{"formula": "bare Co(0001)", "case": "surface Co atom (bonded to 9 Co, and to Si of the adsorbate; level with the adsorbate-free surface's top heavy atom) beside the adsorbed product of the step SiH3(NiPr2) → SiH3* + NiPr2*, coverage 1.19 per nm²", "xc": "RPBE ΔSCF on r2SCAN+rVV10 geometries", "remark": "its lab check passed, but had no case like this; the product may have lower forms; about the mean of a spin-split line", "Co 2p3/2 CLS relative to the substrate component [eV]": -0.04}